First-principles data

With PBEsol, we obtain for wurtzite CuI in P63mc, no. 186 a ρ of 6.028 g cm⁻³, a ⟨d_NN⟩ of 2.571 Å, a cell parameter a of 4.190 Å, a length of lattice vector c of 6.901 Å and an I-site bond length averaged over the 4 nearest neighbours of 2.573 Å. Experiment gives CuI (P63mc) a = 4.31 Å (hP4). Experiment gives CuI (phase not stated) a density of 5.67 g/cm³ (cubic crystals).